Calculated properties

formula; space group; functional; remark; electronic density of states near the Fermi level (within about 0.2 eV) [states/eV per atom]
cubic intermetallic Ir7Zn; Fm-3m; HSE06; doubtful; 0.532